Relaxed structures from a DFT study of interstitial Si in MgZn7Se8 (F-43m)

They can include metastable forms and reference structures, such as a clean host or a free molecule. Learned potentials proposed many of the starting structures, and made any amorphous part.

A periodic cell (Mg4Se32SiZn28, charge +1, net moment 1 μB), relaxed in HSE06:
65
Lattice="0 11.4043 0 -11.4043 0 0 0 0 11.4043" pbc="T T T"
Mg -11.378 0.056 0.002
Zn -11.36 5.64 0.05
Se -1.838 4.457 1.232
Se -9.708 1.399 1.441
Se -4.301 1.394 1.405
Se -7.091 4.257 1.43
Se -9.959 7.138 1.437
Se -4.301 7.256 1.411
Se -7.134 9.961 1.395
Se -1.416 9.98 1.436
Si -10.212 3.677 2.007
Zn -5.672 2.847 2.841
Zn -0.93 2.887 2.805
Zn -8.397 5.83 2.829
Zn -11.402 8.568 2.833
Zn -5.716 8.603 2.841
Zn -2.923 11.32 2.811
Zn -3.027 5.838 2.891
Zn -8.431 11.32 2.943
Se -1.444 7.146 4.212
Se -7.071 1.428 4.262
Se -9.711 4.245 4.287
Se -4.295 4.283 4.292
Se -7.063 7.19 4.315
Se -4.239 9.91 4.263
Se -9.966 9.968 4.27
Se -1.593 1.306 4.383
Mg -11.377 5.688 5.632
Zn -5.693 5.711 5.734
Zn -8.557 8.55 5.725
Zn -2.818 8.532 5.706
Zn -11.345 11.367 5.726
Mg -5.653 11.365 5.728
Zn -8.433 2.748 5.772
Zn -2.924 2.879 5.774
Se -9.963 1.414 7.129
Se -7.134 4.295 7.13
Se -1.418 4.256 7.112
Se -9.964 7.136 7.132
Se -4.25 7.133 7.131
Se -7.149 9.938 7.149
Se -1.407 9.973 7.121
Se -4.239 1.423 7.183
Zn -5.713 2.849 8.49
Zn 0 2.852 8.525
Zn -8.57 5.711 8.546
Zn -2.803 5.715 8.532
Zn -5.694 8.544 8.548
Zn -8.556 11.362 8.543
Zn -11.403 8.536 8.556
Zn -2.819 11.385 8.562
Se -4.299 4.277 9.842
Se -7.06 1.372 9.9
Se -1.443 1.476 9.947
Se -7.169 7.16 9.93
Se -9.964 4.246 9.959
Se -1.384 7.105 9.988
Se -9.97 9.962 9.956
Se -4.247 9.96 9.96
Zn -3.026 2.796 11.258
Zn -8.394 2.856 11.26
Mg -5.671 5.736 11.358
Zn -8.569 8.55 11.376
Zn -2.801 8.561 11.378
Zn -5.693 11.353 11.381

A periodic cell (Mg4Se32SiZn28), relaxed in HSE06:
65
Lattice="0 11.4043 0 -11.4043 0 0 0 0 11.4043" pbc="T T T"
Zn -2.787 2.889 0.027
Zn -8.517 8.613 0.029
Se -9.96 1.446 1.34
Se -4.162 1.375 1.344
Se -7.09 4.313 1.349
Se -10.026 7.236 1.349
Se -1.418 4.329 1.429
Se -4.212 7.192 1.446
Se -7.074 9.984 1.427
Se -1.438 9.963 1.445
Zn -5.501 2.919 2.623
Zn -8.486 5.894 2.632
Zn -0.059 2.772 2.719
Zn -8.636 11.342 2.713
Zn -2.824 5.769 2.866
Zn -5.637 8.577 2.867
Zn -0.01 8.586 2.868
Zn -2.816 11.391 2.868
Se -7.06 1.438 3.841
Se -9.955 4.333 3.858
Se -4.208 4.261 4.211
Se -7.143 7.192 4.214
Se -1.39 1.44 4.274
Se -1.416 7.179 4.274
Se -9.962 10.014 4.274
Se -4.224 9.985 4.273
Si -7.97 3.415 4.769
Zn -6.299 5.102 5.228
Mg -5.739 0.102 5.619
Mg -11.3 5.664 5.623
Zn -11.398 0.006 5.692
Zn -2.82 2.881 5.695
Zn -8.522 8.583 5.697
Zn -2.891 8.512 5.768
Zn -8.582 2.808 6.864
Se -4.353 7.051 7.004
Se -4.256 1.497 7.123
Se -1.401 4.284 7.113
Se -9.91 7.153 7.126
Se -7.12 10.006 7.112
Se -1.422 9.984 7.1
Se -10.185 1.22 7.491
Se -6.913 4.497 7.631
Zn -2.867 5.802 8.437
Zn -5.602 8.538 8.435
Zn -2.865 0.002 8.499
Zn -0.001 8.543 8.502
Zn -5.538 2.833 8.73
Zn -0.113 2.926 8.669
Zn -8.575 5.87 8.732
Zn -8.481 11.29 8.67
Se -1.427 7.154 9.932
Se -4.25 9.977 9.93
Se -7.082 1.407 10.013
Se -1.523 1.453 9.954
Se -9.997 4.324 10.014
Se -4.087 4.304 9.98
Se -7.1 7.319 9.98
Se -9.952 9.881 9.958
Mg -5.635 5.771 11.306
Mg -0.023 11.384 11.321
Zn -8.517 2.887 11.374
Zn -0.035 5.754 11.392
Zn -2.828 8.576 11.377
Zn -5.65 11.368 11.39

A periodic cell (Mg4Se32SiZn28, charge -1, net moment 1 μB), relaxed in HSE06:
65
Lattice="0 11.4043 0 -11.4043 0 0 0 0 11.4043" pbc="T T T"
Zn -8.564 2.865 0.022
Se -4.284 1.357 1.338
Se -10.007 1.493 1.442
Se -1.468 4.296 1.362
Se -10.026 7.168 1.354
Se -4.344 7.278 1.353
Se -7.195 10.028 1.355
Se -1.497 9.986 1.369
Se -7.244 4.272 1.45
Zn -2.862 5.851 2.7
Zn -11.363 8.692 2.75
Zn -8.575 0.062 2.816
Zn -5.648 2.804 2.752
Zn -8.659 5.732 2.831
Zn -5.816 8.594 2.819
Zn -2.901 11.357 2.821
Zn -0.086 2.887 2.863
Si -4.814 4.656 3.858
Se -1.427 7.382 4.092
Se -1.395 1.3 4.242
Se -7.197 1.502 4.195
Se -7.363 7.304 4.215
Se -4.324 9.954 4.217
Se -9.985 10.056 4.232
Se -10.049 4.285 4.25
Se -2.828 4.597 4.962
Zn -5.894 5.841 5.549
Mg -5.769 0.031 5.649
Mg -0.316 5.655 5.615
Zn -8.593 2.899 5.667
Zn -8.716 8.61 5.728
Zn -2.894 8.55 5.651
Zn -11.396 11.362 5.708
Zn -2.502 2.528 6.037
Se -9.96 1.409 7.111
Se -7.188 4.336 7.089
Se -10.097 7.112 7.074
Se -4.305 7.105 7.069
Se -7.188 9.942 7.118
Se -1.469 9.979 7.106
Se -4.308 1.43 7.179
Se -1.239 4.161 7.486
Zn -5.764 2.917 8.514
Zn -8.64 5.728 8.488
Zn -2.887 5.659 8.512
Zn -5.713 8.519 8.472
Zn -0.049 8.53 8.518
Zn -8.542 11.395 8.527
Zn -2.886 11.38 8.546
Zn -11.227 2.732 8.751
Se -7.162 1.458 9.944
Se -4.305 4.257 9.943
Se -1.487 7.138 9.945
Se -7.202 7.167 9.875
Se -9.979 9.947 9.887
Se -4.339 9.977 9.906
Se -1.487 1.412 9.957
Se -9.931 4.314 10.037
Zn -8.579 8.556 11.341
Zn -2.893 8.6 11.325
Zn -5.746 11.399 11.328
Mg -11.395 0.001 11.378
Zn -2.885 2.85 11.371
Mg -5.788 5.71 11.395
Zn -0.051 5.718 11.365

A periodic cell (Mg4Se32SiZn28, charge -2), relaxed in HSE06:
65
Lattice="0 11.4043 0 -11.4043 0 0 0 0 11.4043" pbc="T T T"
Mg -11.356 0.039 0.024
Mg -5.83 5.716 0.01
Zn -8.62 2.817 0.118
Se -4.473 7.522 1.12
Se -1.55 4.415 1.263
Se -4.285 1.359 1.403
Se -10.014 7.154 1.386
Se -1.468 9.988 1.38
Se -7.253 10.067 1.375
Se -7.244 4.248 1.476
Se -10.147 1.594 1.553
Zn -3.153 6.042 2.49
Zn -8.674 0.122 2.795
Zn -11.399 8.638 2.797
Zn -5.878 8.599 2.816
Zn -5.621 2.878 2.871
Zn -8.666 5.682 2.859
Zn -2.905 11.31 2.851
Zn -0.54 3.101 3.116
Si -4.533 4.694 3.8
Se -1.543 7.33 4.048
Se -7.228 1.493 4.196
Se -7.239 7.147 4.242
Se -4.366 9.922 4.233
Se -9.919 9.955 4.234
Se -1.367 1.087 4.345
Se -10.09 4.279 4.28
Se -2.455 4.17 4.623
Mg -5.804 0.02 5.644
Mg -0.44 5.615 5.608
Zn -5.651 5.671 5.583
Zn -2.903 8.532 5.65
Zn -8.624 2.883 5.664
Zn -8.637 8.479 5.694
Zn -11.298 11.232 5.753
Zn -2.495 2.457 6.167
Se -10.129 7.081 7.042
Se -9.965 1.393 7.145
Se -7.186 4.318 7.074
Se -4.26 7.088 7.134
Se -7.2 9.904 7.117
Se -1.473 9.944 7.124
Se -4.378 1.43 7.2
Se -1.278 4.165 7.579
Zn -8.657 5.711 8.449
Zn -2.883 0.002 8.513
Zn -5.718 8.509 8.498
Zn -0.028 8.516 8.512
Zn -8.537 11.373 8.543
Zn -5.83 2.912 8.556
Zn -2.888 5.657 8.624
Zn -11.239 2.738 8.799
Se -7.242 7.157 9.859
Se -9.991 9.945 9.905
Se -4.356 10.045 9.862
Se -7.196 1.441 9.996
Se -1.495 1.387 9.979
Se -4.356 4.238 9.979
Se -9.886 4.299 10.048
Se -1.455 7.163 9.963
Zn -2.838 8.72 11.237
Zn -5.739 0.008 11.379
Zn -2.901 2.838 11.392
Zn -0.006 5.713 11.352
Zn -8.588 8.553 11.361

A periodic cell (Mg4Se32SiZn28, charge +4), relaxed in DD-RSH-CAM with forces of up to 0.15 eV/Å left:
65
Lattice="0 11.4043 0 -11.4043 0 0 0 0 11.4043" pbc="T T T"
Zn -5.883 11.401 -0.001
Zn -2.853 3.053 0.129
Zn -8.503 8.532 0.072
Se -9.983 1.336 1.326
Se -1.215 10.084 1.313
Se -4.284 1.446 1.444
Se -7.136 4.239 1.405
Se -9.93 7.106 1.41
Se -1.336 4.316 1.458
Se -4.198 7.158 1.459
Se -7.088 9.939 1.459
Zn -8.493 5.691 2.849
Zn -11.386 2.87 2.869
Zn -2.81 5.706 2.865
Zn -5.654 8.522 2.88
Zn -8.501 11.326 2.869
Zn -2.849 0.116 3.045
Zn -5.804 2.977 2.974
Zn -11.195 8.396 2.999
Se -7.141 1.41 4.23
Se -9.897 4.227 4.225
Se -4.195 9.944 4.242
Se -1.339 1.46 4.307
Se -4.22 4.276 4.276
Se -7.089 7.124 4.276
Se -1.416 7.151 4.251
Se -9.933 9.986 4.291
Zn -11.349 0.002 5.698
Mg -5.655 0.006 5.698
Zn -8.489 2.856 5.691
Zn -2.805 2.866 5.711
Mg -11.336 5.702 5.7
Zn -5.665 5.7 5.698
Zn -8.494 8.55 5.708
Zn -2.812 8.535 5.696
Se -9.924 1.417 7.1
Se -7.08 4.276 7.124
Se -4.222 7.121 7.123
Se -1.335 9.942 7.084
Se -4.192 1.459 7.159
Se -1.404 4.249 7.153
Se -9.897 7.176 7.174
Se -7.134 9.992 7.16
Zn -2.853 11.273 8.345
Zn -11.196 2.985 8.411
Zn -5.803 8.424 8.422
Zn -8.496 0.071 8.527
Zn -5.648 2.874 8.528
Zn -8.49 5.708 8.544
Zn -2.805 5.69 8.535
Zn -11.383 8.534 8.532
Se -7.086 1.459 9.94
Se -4.191 4.242 9.944
Se -1.338 7.094 9.939
Se -9.926 4.298 9.981
Se -7.142 7.17 9.989
Se -4.282 9.958 9.954
Se -1.208 1.327 10.069
Se -9.987 10.079 10.067
Zn -8.498 2.872 11.326
Zn -2.856 8.35 11.28
Si -11.254 0.006 11.399
Mg -2.909 0.006 11.393
Zn -11.35 5.7 11.395
Mg -5.657 5.704 11.394

A periodic cell (Mg4Se32SiZn28, charge +3, net moment 1 μB), relaxed in DD-RSH-CAM with forces of up to 0.12 eV/Å left:
65
Lattice="0 11.4043 0 -11.4043 0 0 0 0 11.4043" pbc="T T T"
Zn -2.868 3.051 0.019
Zn -11.35 5.679 0.004
Mg -5.663 5.725 0.013
Zn -5.848 11.392 0.007
Zn -8.472 8.486 0.079
Se -1.202 10.089 1.311
Se -9.9 1.344 1.444
Se -4.264 1.442 1.442
Se -7.128 4.241 1.426
Se -1.358 4.278 1.441
Se -9.932 7.088 1.428
Se -4.173 7.164 1.458
Se -7.078 9.931 1.469
Zn -11.368 2.852 2.863
Zn -8.496 5.683 2.869
Zn -2.794 5.697 2.856
Zn -5.637 8.518 2.881
Zn -8.472 11.321 2.915
Zn -2.793 0.077 3.008
Zn -5.774 2.959 2.964
Zn -11.224 8.444 2.956
Se -9.903 4.224 4.238
Se -1.41 7.164 4.235
Se -4.173 9.941 4.236
Se -7.133 1.435 4.256
Se -1.338 1.453 4.316
Se -4.221 4.29 4.271
Se -7.08 7.121 4.278
Se -9.932 9.971 4.311
Zn -8.517 2.846 5.718
Zn -2.811 2.874 5.701
Mg -11.337 5.715 5.685
Zn -5.665 5.695 5.704
Zn -8.496 8.53 5.716
Zn -2.794 8.543 5.702
Zn -11.35 11.396 5.721
Mg -5.663 11.386 5.674
Se -9.939 1.408 7.14
Se -4.253 1.481 7.1
Se -7.097 4.28 7.12
Se -1.408 4.27 7.13
Se -4.221 7.128 7.109
Se -1.358 9.959 7.12
Se -9.903 7.162 7.176
Se -7.128 9.974 7.158
Zn -2.869 11.38 8.347
Zn -5.774 8.435 8.44
Zn -11.283 2.946 8.454
Zn -5.674 2.872 8.529
Zn -2.811 5.698 8.526
Zn -11.368 8.537 8.547
Zn -8.508 0.022 8.553
Zn -8.517 5.682 8.554
Se -1.495 1.5 9.898
Se -4.253 4.299 9.919
Se -1.338 7.083 9.947
Se -7.095 1.444 9.956
Se -9.939 4.26 9.992
Se -7.133 7.145 9.965
Se -4.264 9.957 9.957
Se -9.901 9.957 10.056
Si -11.173 0.075 11.326
Zn -2.794 8.391 11.322
Mg -2.862 0.028 11.371
Zn -8.507 2.846 11.378

A periodic cell (Mg4Se32SiZn28, charge +2), relaxed in DD-RSH-CAM:
65
Lattice="0 11.4043 0 -11.4043 0 0 0 0 11.4043" pbc="T T T"
Zn -2.858 8.538 0.003
Zn -5.66 11.34 0.015
Se -4.295 1.423 1.42
Se -1.467 4.263 1.426
Se -9.983 7.149 1.431
Se -4.286 7.136 1.432
Se -7.146 9.98 1.42
Se -1.448 9.973 1.426
Se -9.926 1.537 1.466
Se -7.258 4.213 1.474
Si -9.799 4.104 1.572
Zn -5.674 8.591 2.824
Zn -2.9 11.355 2.824
Zn -5.688 2.793 2.895
Zn -2.9 5.724 2.861
Zn -0.044 8.586 2.861
Zn -8.52 11.373 2.894
Zn -0.311 2.723 2.977
Zn -8.445 6.006 2.993
Se -9.927 4.222 4.154
Se -1.471 7.155 4.224
Se -7.147 1.426 4.267
Se -4.294 4.267 4.264
Se -4.249 9.936 4.258
Se -9.989 9.979 4.266
Se -1.536 1.304 4.382
Se -7.02 7.228 4.384
Zn -8.522 2.798 5.723
Zn -2.9 2.862 5.736
Zn -5.664 5.671 5.749
Mg -0.027 5.72 5.658
Zn -2.857 8.535 5.713
Zn -8.581 8.587 5.74
Zn -11.397 11.343 5.75
Mg -5.686 11.38 5.713
Se -9.989 1.422 7.115
Se -7.145 4.268 7.116
Se -1.446 4.26 7.12
Se -9.976 7.135 7.128
Se -4.265 7.114 7.143
Se -1.434 9.947 7.143
Se -4.247 1.429 7.157
Se -7.143 9.938 7.152
Zn -0.043 2.825 8.51
Zn -5.671 2.863 8.502
Zn -8.551 5.72 8.519
Zn -8.582 11.349 8.504
Zn -2.858 5.681 8.551
Zn -5.698 8.537 8.552
Zn -0.006 8.538 8.552
Zn -2.856 11.376 8.557
Se -7.016 1.298 9.86
Se -1.473 1.464 9.938
Se -9.98 4.253 9.949
Se -7.185 7.157 9.938
Se -4.287 4.256 9.958
Se -1.443 7.123 9.966
Se -4.264 9.945 9.975
Se -9.978 9.965 9.957
Zn -8.429 2.694 11.088
Mg -0.028 0.032 11.373
Zn -2.9 2.828 11.371
Mg -5.75 5.718 11.376
Zn -0.06 5.735 11.36
Zn -8.553 8.578 11.372

A periodic cell (Mg4Se32SiZn28, charge +1, net moment 1 μB), relaxed in DD-RSH-CAM:
65
Lattice="0 11.4043 0 -11.4043 0 0 0 0 11.4043" pbc="T T T"
Mg -11.375 0.058 0.003
Zn -11.357 5.639 0.049
Se -1.853 4.468 1.221
Se -9.729 1.405 1.45
Se -4.293 1.391 1.406
Se -7.076 4.264 1.424
Se -9.963 7.139 1.442
Se -4.305 7.259 1.404
Se -7.137 9.968 1.394
Se -1.416 9.988 1.43
Si -10.207 3.684 2
Zn -5.666 2.847 2.84
Zn -0.952 2.893 2.8
Zn -8.394 5.829 2.829
Zn -5.722 8.602 2.84
Zn 0.001 8.571 2.833
Zn -2.921 11.317 2.819
Zn -3.032 5.846 2.892
Zn -8.435 11.324 2.947
Se -1.436 7.14 4.215
Se -7.059 1.422 4.267
Se -9.732 4.236 4.281
Se -4.293 4.282 4.296
Se -7.065 7.183 4.316
Se -4.244 9.904 4.267
Se -9.966 9.964 4.276
Se -1.584 1.305 4.385
Mg -11.375 5.685 5.631
Zn -5.69 5.712 5.737
Zn -8.556 8.546 5.726
Zn -2.814 8.529 5.709
Zn -11.346 11.37 5.724
Mg -5.649 11.362 5.732
Zn -8.436 2.744 5.768
Zn -2.922 2.871 5.776
Se -9.966 1.413 7.129
Se -7.136 4.294 7.124
Se -1.416 4.258 7.105
Se -9.972 7.134 7.127
Se -4.244 7.13 7.133
Se -1.402 9.971 7.121
Se -4.243 1.421 7.189
Se -7.146 9.939 7.152
Zn -5.72 2.848 8.49
Zn -0.001 2.853 8.522
Zn -8.571 5.712 8.543
Zn -2.795 5.718 8.534
Zn -5.691 8.542 8.549
Zn -8.556 11.364 8.544
Zn 0 8.536 8.557
Zn -2.814 11.383 8.564
Se -4.305 4.284 9.835
Se -7.064 1.37 9.908
Se -7.17 7.159 9.933
Se -1.438 1.473 9.953
Se -9.963 4.244 9.954
Se -1.373 7.097 9.995
Se -9.972 9.965 9.958
Se -4.245 9.959 9.961
Zn -3.032 2.796 11.248
Zn -8.392 2.858 11.261
Mg -5.665 5.74 11.353
Zn -8.571 8.55 11.379
Zn -2.795 8.559 11.374
Zn -5.689 11.353 11.38

A periodic cell (Mg4Se32SiZn28), relaxed in DD-RSH-CAM:
65
Lattice="0 11.4043 0 -11.4043 0 0 0 0 11.4043" pbc="T T T"
Zn -2.787 2.889 0.034
Zn -8.516 8.613 0.036
Se -9.969 1.437 1.327
Se -4.169 1.373 1.347
Se -7.081 4.322 1.339
Se -1.413 4.333 1.432
Se -10.028 7.23 1.352
Se -4.218 7.186 1.439
Se -7.07 9.988 1.43
Se -1.432 9.969 1.439
Zn -5.509 2.925 2.631
Zn -8.48 5.887 2.64
Zn -0.058 2.767 2.719
Zn -8.641 11.342 2.712
Zn -2.822 5.774 2.867
Zn -5.632 8.579 2.868
Zn -0.009 8.587 2.87
Zn -2.815 11.392 2.869
Se -7.07 1.44 3.85
Se -9.953 4.322 3.868
Se -4.202 4.263 4.214
Se -7.141 7.199 4.217
Se -1.39 1.44 4.278
Se -1.404 7.171 4.283
Se -9.963 10.014 4.278
Se -4.231 9.996 4.282
Si -7.964 3.42 4.772
Zn -6.268 5.133 5.255
Mg -5.747 0.109 5.611
Mg -11.293 5.657 5.615
Zn -11.4 0.004 5.693
Zn -2.818 2.882 5.698
Zn -8.521 8.586 5.699
Zn -2.9 8.502 5.762
Zn -8.571 2.818 6.898
Se -4.377 7.026 6.973
Se -4.266 1.491 7.111
Se -1.387 4.29 7.104
Se -9.916 7.143 7.114
Se -7.114 10.019 7.104
Se -1.431 9.975 7.096
Se -10.192 1.214 7.491
Se -6.895 4.515 7.646
Zn -2.875 5.799 8.421
Zn -5.605 8.53 8.419
Zn -2.868 0.001 8.492
Zn -0.002 8.54 8.495
Zn -5.527 2.834 8.733
Zn -0.12 2.921 8.671
Zn -8.575 5.881 8.735
Zn -8.486 11.283 8.672
Se -1.436 7.15 9.922
Se -4.253 9.968 9.92
Se -7.085 1.409 10.007
Se -1.528 1.443 9.963
Se -9.996 4.32 10.008
Se -4.084 4.314 9.989
Se -7.09 7.322 9.988
Se -9.962 9.876 9.967
Mg -5.633 5.773 11.302
Mg -0.025 11.382 11.317
Zn -8.516 2.888 11.375
Zn -0.037 5.755 11.386
Zn -2.828 8.576 11.375
Zn -5.65 11.366 11.384

A periodic cell (Mg4Se32SiZn28, charge -1, net moment 1 μB), relaxed in DD-RSH-CAM:
65
Lattice="0 11.4043 0 -11.4043 0 0 0 0 11.4043" pbc="T T T"
Zn -8.56 2.862 0.029
Se -4.276 1.342 1.327
Se -4.348 7.269 1.349
Se -10.017 1.488 1.438
Se -1.467 4.294 1.361
Se -10.023 7.163 1.352
Se -7.196 10.027 1.355
Se -1.488 9.988 1.361
Se -7.234 4.277 1.451
Zn -5.649 2.781 2.734
Zn -2.841 5.86 2.7
Zn -11.349 8.7 2.743
Zn -8.573 0.065 2.814
Zn -8.659 5.728 2.836
Zn -5.815 8.59 2.82
Zn -2.899 11.351 2.822
Zn -0.091 2.889 2.866
Si -4.817 4.651 3.855
Se -1.41 7.389 4.096
Se -1.403 1.302 4.24
Se -7.19 1.496 4.203
Se -7.37 7.309 4.218
Se -4.332 9.959 4.225
Se -9.982 10.063 4.234
Se -10.06 4.292 4.259
Se -2.841 4.614 4.972
Mg -5.771 0.03 5.649
Mg -0.328 5.652 5.612
Zn -5.898 5.854 5.562
Zn -8.593 2.904 5.664
Zn -8.724 8.611 5.736
Zn -2.894 8.55 5.65
Zn -11.399 11.365 5.708
Zn -2.497 2.536 6.042
Se -9.957 1.408 7.107
Se -7.188 4.337 7.091
Se -10.113 7.101 7.065
Se -4.305 7.106 7.072
Se -7.182 9.947 7.113
Se -1.471 9.98 7.107
Se -4.319 1.428 7.169
Se -1.222 4.165 7.488
Zn -5.764 2.919 8.513
Zn -8.644 5.73 8.485
Zn -2.887 5.653 8.504
Zn -5.715 8.518 8.475
Zn -0.051 8.529 8.519
Zn -8.541 11.394 8.527
Zn -2.89 11.384 8.544
Zn -11.215 2.727 8.757
Se -7.163 1.46 9.944
Se -4.311 4.265 9.95
Se -1.491 7.134 9.944
Se -7.197 7.158 9.881
Se -9.986 9.953 9.893
Se -4.341 9.975 9.904
Se -1.481 1.406 9.959
Se -9.923 4.316 10.042
Zn -8.578 8.555 11.34
Zn -2.894 8.599 11.325
Zn -5.749 11.394 11.322
Mg -11.397 0.001 11.377
Zn -2.885 2.852 11.368
Mg -5.788 5.71 11.396
Zn -0.052 5.717 11.361

A periodic cell (Mg4Se32SiZn28, charge -2), relaxed in DD-RSH-CAM:
65
Lattice="0 11.4043 0 -11.4043 0 0 0 0 11.4043" pbc="T T T"
Mg -11.36 0.041 0.025
Mg -5.832 5.715 0.013
Zn -8.62 2.815 0.128
Se -4.484 7.523 1.107
Se -1.545 4.417 1.255
Se -4.281 1.349 1.4
Se -10.009 7.152 1.387
Se -1.461 9.992 1.373
Se -7.259 10.071 1.38
Se -7.233 4.251 1.478
Se -10.171 1.598 1.556
Zn -3.126 6.055 2.48
Zn -8.681 0.13 2.795
Zn -11.389 8.645 2.793
Zn -5.88 8.593 2.819
Zn -5.619 2.862 2.868
Zn -8.668 5.677 2.864
Zn -2.906 11.305 2.853
Zn -0.545 3.097 3.111
Si -4.526 4.698 3.793
Se -1.529 7.336 4.052
Se -7.224 1.485 4.204
Se -7.239 7.14 4.247
Se -4.376 9.925 4.242
Se -9.91 9.955 4.235
Se -1.367 1.079 4.346
Se -10.103 4.283 4.287
Se -2.45 4.18 4.617
Mg -5.807 0.018 5.645
Mg -0.449 5.612 5.604
Zn -5.651 5.674 5.592
Zn -2.906 8.532 5.649
Zn -8.626 2.887 5.661
Zn -8.638 8.473 5.7
Zn -11.293 11.227 5.758
Zn -2.48 2.457 6.166
Se -10.147 7.072 7.032
Se -9.963 1.393 7.144
Se -7.188 4.318 7.074
Se -4.257 7.086 7.138
Se -7.195 9.905 7.113
Se -1.478 9.945 7.126
Se -4.39 1.434 7.184
Se -1.267 4.171 7.579
Zn -8.663 5.714 8.443
Zn -2.889 0.01 8.506
Zn -5.718 8.506 8.499
Zn -0.029 8.518 8.513
Zn -8.534 11.372 8.544
Zn -5.833 2.912 8.557
Zn -2.889 5.653 8.626
Zn -11.231 2.734 8.804
Se -7.24 7.148 9.862
Se -9.998 9.954 9.914
Se -4.36 10.049 9.855
Se -7.201 1.441 10.003
Se -1.492 1.381 9.981
Se -4.366 4.244 9.987
Se -9.876 4.3 10.05
Se -1.456 7.162 9.965
Zn -2.838 8.726 11.232
Zn -11.402 5.715 11.345
Zn -5.741 0.003 11.379
Zn -2.902 2.839 11.392
Zn -8.585 8.554 11.359

A periodic cell (Mg4Se32SiZn28, charge +3, net moment 1 μB), relaxed in HSE06 with forces of up to 0.10 eV/Å left:
65
Lattice="0 11.4043 0 -11.4043 0 0 0 0 11.4043" pbc="T T T"
Zn -8.502 8.547 0.029
Si -11.188 11.358 0.043
Mg -2.853 11.375 0.024
Zn -2.802 3.007 0.088
Se -9.885 1.45 1.372
Se -7.137 4.254 1.439
Se -9.937 7.138 1.408
Se -7.09 9.957 1.442
Se -4.266 1.446 1.451
Se -1.34 4.319 1.45
Se -4.246 7.107 1.488
Se -1.501 9.88 1.519
Zn -8.519 5.715 2.849
Zn -11.375 2.863 2.857
Zn -2.813 5.697 2.874
Zn -5.677 8.524 2.875
Zn -8.502 11.371 2.853
Zn -5.784 2.974 2.971
Zn -11.27 8.44 2.959
Zn -2.865 0.016 3.051
Se -7.138 1.437 4.237
Se -9.898 4.231 4.218
Se -1.362 1.442 4.278
Se -4.222 4.274 4.29
Se -7.099 7.119 4.281
Se -1.421 7.139 4.261
Se -4.246 9.912 4.292
Se -9.937 9.992 4.262
Zn -11.352 0.005 5.68
Mg -5.66 0.023 5.724
Zn -8.497 2.873 5.685
Zn -2.795 2.854 5.7
Mg -11.337 5.69 5.71
Zn -5.666 5.701 5.698
Zn -2.813 8.526 5.702
Zn -8.519 8.551 5.685
Se -9.923 1.427 7.087
Se -7.075 4.278 7.122
Se -4.222 7.11 7.125
Se -1.34 9.949 7.08
Se -7.137 9.96 7.146
Se -4.162 1.463 7.174
Se -1.411 4.232 7.167
Se -9.898 7.182 7.169
Zn -11.206 2.97 8.429
Zn -5.785 8.428 8.425
Zn -2.803 11.31 8.392
Zn -8.471 0.073 8.495
Zn -5.633 2.878 8.522
Zn -8.497 5.714 8.527
Zn -2.795 5.699 8.545
Zn -11.375 8.543 8.537
Se -7.074 1.468 9.932
Se -4.162 4.225 9.936
Se -1.236 1.36 10.039
Se -9.923 4.312 9.972
Se -1.362 7.121 9.957
Se -7.139 7.163 9.962
Se -4.266 9.948 9.953
Se -9.886 10.028 9.95
Zn -8.471 2.905 11.326
Zn -5.84 0.006 11.393
Zn -11.352 5.72 11.394
Mg -5.66 5.676 11.377
Zn -2.865 8.348 11.383

A periodic cell (Mg4Se32SiZn28, charge +3, net moment 1 μB), relaxed in DD-RSH-CAM with forces of up to 0.11 eV/Å left:
65
Lattice="0 11.4043 0 -11.4043 0 0 0 0 11.4043" pbc="T T T"
Zn -8.501 8.545 0.028
Si -11.183 11.353 0.048
Mg -2.85 11.371 0.028
Zn -2.796 3.011 0.085
Se -9.889 1.441 1.357
Se -4.261 1.44 1.443
Se -7.129 4.258 1.433
Se -9.94 7.142 1.408
Se -7.091 9.956 1.443
Se -1.337 4.32 1.451
Se -4.259 7.092 1.485
Se -1.512 9.881 1.518
Zn -8.519 5.716 2.847
Zn -11.371 2.86 2.853
Zn -2.812 5.695 2.877
Zn -5.678 8.523 2.877
Zn -8.501 11.372 2.854
Zn -5.772 2.961 2.957
Zn -11.284 8.447 2.953
Zn -2.872 0.014 3.062
Se -7.13 1.432 4.241
Se -9.905 4.237 4.223
Se -1.36 1.443 4.276
Se -4.224 4.271 4.287
Se -7.1 7.117 4.283
Se -1.416 7.13 4.269
Se -4.259 9.915 4.307
Se -9.94 9.992 4.257
Zn -11.35 0.005 5.678
Mg -5.665 0.025 5.725
Zn -8.497 2.874 5.684
Zn -2.793 2.857 5.698
Mg -11.335 5.69 5.71
Zn -5.665 5.701 5.698
Zn -2.812 8.523 5.704
Zn -8.52 8.553 5.684
Se -9.927 1.43 7.086
Se -7.077 4.278 7.121
Se -4.224 7.112 7.129
Se -1.337 9.948 7.079
Se -7.129 9.967 7.142
Se -4.168 1.457 7.165
Se -1.403 4.239 7.16
Se -9.905 7.176 7.163
Zn -11.22 2.958 8.441
Zn -5.772 8.442 8.438
Zn -2.797 11.314 8.388
Zn -8.469 0.08 8.489
Zn -5.629 2.881 8.519
Zn -8.497 5.715 8.526
Zn -2.793 5.701 8.543
Zn -11.371 8.547 8.54
Se -7.071 1.471 9.928
Se -4.168 4.234 9.943
Se -9.928 4.313 9.969
Se -1.36 7.123 9.956
Se -7.131 7.159 9.967
Se -9.89 10.043 9.959
Se -4.261 9.956 9.959
Se -1.228 1.345 10.054
Zn -8.468 2.911 11.32
Zn -5.844 0.006 11.393
Zn -11.35 5.722 11.395
Mg -5.665 5.675 11.374
Zn -2.872 8.337 11.386
